{"formula": "Ag7 Au1 Hf2", "sg": "Amm2", "xc": "PET-MAD-S 1.6 (machine-learned potential)", "energy of formation [eV/atom]": 0.0}
{"formula": "Mg2 S5 Zn3", "sg": "I-4m2", "case": "(100) surface plane, thickness t = 5.8 Å", "xc": "PBEsol", "electron affinity [eV]": 3.6}